aqueous Ge-Si scission with HF$_{2}$⁻ as the etching species (Ge(OH)$_{3}$-SiH$_{3}$ cluster for SiGe), plus 3 explicit H2O, etchant conc. 1 M, proceeding associatively | ωB97M-V/C-PCM//B3LYP-D4 (remark: this method missed its lab check) | Gibbs energy ΔG of the post-reactive complex relative to the reactants at infinite separation (25 °C) -8.7 kJ mol⁻¹
non-crystalline In-Zn oxide of metal composition In:Zn = 1:3, O atom (bonded to 4 Zn; 3.11 Å from the defect) at an O vacancy (charge +2; the missing O was bonded to 2 In and 2 Zn; nearest metals In at 1.6 Å, Zn at 2.8 Å, In at 2.8 Å, Zn at 3.2 Å and Zn at 3.2 Å) | HSE06 on r2SCAN geometries (remark: such values missed their lab check; a learned potential made the glass; includes a lasting rearrangement of the glass) | ¹⁷O C_Q 3.31 MHz
Si(111) with one H bonded to every outermost Si atom, etch step (*Si)2SiF2 + HF(g) + HF(g) → (*Si)SiF3 + *SiH + HF(g) (HF breaking the Si-Si back bond, with a second HF as the proton's relay; once the site has reacted with 1 HF), cell area 1.15 nm² | RPBE//r2SCAN+rVV10 (remark: r2SCAN+rVV10 missed its lab check on barriers) | E$_{a}$ from the adsorbed state 1.61 eV | transition state energy with respect to the separated reactants 1.34 eV | transition-state energy relative to the adsorbed products 2.09 eV
gas-phase reaction Al(CH3CH(CH2)CH3)2(hfac) → Al(CH3CH(CH2)CH3)2 + hfac, hfac: hexafluoroacetylacetonate | a collision-limit estimate on ωB97M-V//PBE0-D3(BJ) with Lindemann falloff (remark: not checked against measurements) | decadic logarithm of the maximum rate coefficient in s⁻¹ at 300 °C in 100 Pa of N$_{2}$ -32.2
HfNiP (space group No. 62), r²SCAN meta-GGA geometry, axes labelled c, a, b from longest to shortest | hybrid DFT (HSE06) | ⟨v$_{F}$⟩ 4.16 ×10⁵ m/s
Al3Zr (space group I4/mmm), Al vacancy, site of multiplicity 4 and symmetry mmm., D023 structure | DFT (r2SCAN) | relaxation volume in a 128-site supercell -2.6 Å^3
neutral O atom interacting with a neutral Ge atom in vacuum, lowest electronic state found, head-on collision, vs. center-of-mass energy | scalar-relativistic LDA (remark: not checked against measurements) | internuclear separation at closest approach for E = 1000 eV 0.3976 Å | internuclear separation at closest approach for E = 3000 eV 0.2545 Å
non-crystalline In-Ga oxide of metal composition In:Ga = 3:1, O atom (bonded to 1 In and 2 Ga; 2.87 Å from the defect) at interstitial H (charge -1; as H on metal; nearest metals In at 1.8 Å, In at 2.0 Å, Ga at 2.4 Å, In at 2.9 Å and In at 3.5 Å) | DFT (r2SCAN) (remark: such values missed their lab check; a learned potential made the glass; usually not the lowest form at this charge; includes a lasting rearrangement of the glass) | ¹⁷O C_Q 4.37 MHz | electric field gradient asymmetry parameter 0.66
a-InGaZnO$_{4}$ obtained at a quenching rate of 270 K ps⁻¹, O atom (neighbours Zn at 1.93 Å (which has 4 O), Zn at 2.09 Å (4 O), In at 2.18 Å (4 O), In at 2.23 Å (6 O); 3.15 Å from the defect) at an O vacancy (charge 0; the missing O was bonded to 2 In and 1 Ga; nearest metals In at 1.7 Å, In at 1.8 Å, Ga at 2.4 Å, Ga at 3.5 Å and In at 3.7 Å) | HSE06 ΔSCF on r2SCAN geometries (remark: not checked against measurements; a learned potential made the glass; includes a lasting rearrangement of the glass) | ΔBE(O 1s) relative to the O mean in the defect-free film -0.18 eV
NiF$_{2}$(110) facet, reaction Ni* + F* + Sn(acac)2(g) → Ni(acac)* + SnF(acac)(g) at a top Ni atom (originally bonded to 5 F), cell area 1.20 nm² | r2SCAN+rVV10 (remark: not checked against measurements) | energy change on ligand uptake -0.94 eV
polar Pca2₁ ZrO$_{2}$ containing Ca on 3.12% of cation sites together with compensating O-site vacancies on 1.56% of O sites, (001) film, -3% biaxial strain, one Zr$_{31}$CaO$_{63}$ SQS | r2SCAN+rVV10 | ρ 6.144 g/cm³ | effective frequency of the polar phonons 324 cm-1
non-crystalline In-Zn oxide of metal composition In:Zn = 1:1, O atom (bonded to 4 In; 3.48 Å from the defect) at an O vacancy (charge +2; the missing O was bonded to 3 In and 1 Zn; nearest metals In at 2.1 Å, Zn at 2.5 Å, In at 2.6 Å, In at 2.6 Å and In at 3.5 Å) | DFT (r2SCAN) (remark: such values missed their lab check; a learned potential made the glass; includes a lasting rearrangement of the glass) | ¹⁷O C_Q 1.90 MHz | electric field gradient asymmetry parameter 0.48
second transition state in the aqueous cleavage of the Ge-Ge bond of Ge(GeH3)3-GeH3 (a cluster model of germanium) by water, 3 further explicit waters, in pure water, direct path with no adduct; at this point: H transfer | ωB97M-V/SMD//B3LYP-D4 | IAO partial charge of the central Ge 0.40 e | intrinsic atomic orbital (IAO) charge of the departing germanium -0.36 e
a single Cu adatom on one layer of pseudomorphic Ir on Rh(111) | transition-state theory on RPBE with PBEsol's prefactor (remark: not checked against measurements; the added element's arrangement is assumed; only a scale, as the barrier is under 3 kT) | single-path hopping rate in the most favorable direction at 250 °C 1.2e+11 s⁻¹ | single-path hopping rate in the most favorable direction at 400 °C 2.3e+11 s⁻¹
dissociation of VO$_{2}$Cl into VO$_{2}$ and Cl in the gas phase | CCSD(T)//ωB97X-D3(BJ) (remark: not checked against measurements; some of this molecule's thresholds have a large triples correction) | bond strength (BDE, 0 K) 4.54 eV
amorphous 4:1:1 indium-gallium-zinc oxide, O atom (bonded to 3 In and 1 Zn; 3.55 Å from the defect) at interstitial H (charge -1; as a hydroxyl; nearest metals In at 2.4 Å, Zn at 2.5 Å, In at 2.5 Å, In at 2.8 Å and In at 2.9 Å) | LAK on r2SCAN geometries (remark: such values missed their lab check; a learned potential made the glass; metals trap two of the electrons, and in HSE06 such forms are almost never as stable as charge +1; includes a lasting rearrangement of the glass) | ¹⁷O C_Q 2.38 MHz
gas-phase ion-pair formation e⁻ + Pt(PMe3) → Pt⁻ + PMe3⁺ + e⁻ | r2SCAN-D4//ωB97X-D3(BJ) (remark: not checked against measurements; includes a large, rough spin-orbit shift) | 0 K thermochemical threshold energy 8.94 eV
O vacancy near the interface of a-Al$_{2}$O$_{3}$ on In$_{2}$O$_{3}$(001) in the bixbyite (Ia-3) structure, at a depth of 7.3 Å from interface 1 in bixbyite In$_{2}$O$_{3}$ | DFT (r2SCAN) (remark: one site in one model; one charge is only metastable; the same calculation in HSE06 missed its lab check) | +2/+1 transition level above the VBM of bixbyite In$_{2}$O$_{3}$ 1.89 eV | +1/0 transition level above the VBM of bixbyite In$_{2}$O$_{3}$ 1.94 eV
gaseous Ag(O2CH), name: (formato)silver | ωB97M-V//ωB97X-D3(BJ) | Ag 5s character of the added electron's orbital in the geometry-optimised anion 78 % | O 2p character of the added electron's orbital in the geometry-optimised anion 6 % | excess-electron MO fraction outside the free atoms' occupied AO shells (optimized anion) 13 % | RMS radius of the excess-electron orbital in the relaxed anion 2.3 Å
non-crystalline In-Ga oxide of metal composition In:Ga = 1:5, O atom (bonded to 3 Ga; 3.42 Å from the defect) at an O vacancy holding two H (charge +2; as one H on metal and a hydroxyl; the missing O was bonded to 3 Ga; nearest metals Ga at 2.0 Å, Ga at 2.2 Å, Ga at 2.6 Å, Ga at 3.2 Å and Ga at 3.4 Å) | LAK on r2SCAN geometries (remark: such values missed their lab check; a learned potential made the glass) | ¹⁷O C_Q 3.41 MHz
CaAg$_{2}$ (space group No. 74), r2SCAN-optimized geometry with lattice parameters a < b < c | hybrid DFT (HSE06) | areal ballistic conductance for transport normal to the (111) plane 0.546 ×10¹⁵ S/m²
gaseous isopropoxodimethylaluminium dimer ([AlMe2(OiPr)]2), O atom (bonded to C and 2 Al; one of 2 alike), single molecule in vacuum | r2SCAN ΔSCF on r2SCAN+rVV10 geometries (remark: its lab check passed, but lacked some of these elements) | O 1s core-electron binding energy (CEBE) relative to vacuum after calibration to a single measured line 537.76 eV | O 1s binding energy shift relative to O bonded to 2 H in gas-phase H$_{2}$O -2.14 eV | initial-state contribution to the O 1s core-level shift relative to O bonded to 2 H in gas-phase H$_{2}$O 0.08 eV | O 1s BE shift due to final-state effects, referenced to O with 2 bonded H neighbors in H$_{2}$O vapor -2.22 eV
clean InP(110), reaction PH2C(CH3)3(g) → PHC(CH3)3* + H* (dissociative adsorption; PHC(CH3)3 goes to the In atom and H to the P atom) at two bonded surface atoms (bare In and bare P), 1.47 nm² cell | r2SCAN+rVV10 (remark: its k-points omit Γ, so the gap may be too wide) | vacuum-referenced highest occupied level of the unreacted slab -5.61 eV | E$_{LUMO}$ of the slab vs. vacuum (before the step) -3.66 eV
complexation of aqueous [Zr(OH)$_{4}$(H$_{2}$O)$_{2}$] by C$_{2}$H$_{4}$O$_{3}$ to form [Zr(C$_{2}$H$_{2}$O$_{3}$)(OH)$_{2}$(H$_{2}$O)$_{3}$] with loss of H$_{2}$O, ligand, in any protonation state: glycolate | r2SCAN-D4/SMD//B3LYP-D4 with no outer waters (remark: not checked against measurements, and ωB97M-V/SMD's mean absolute error on binding constants is 8.1 log units) | log_10 K (25 °C) 6.1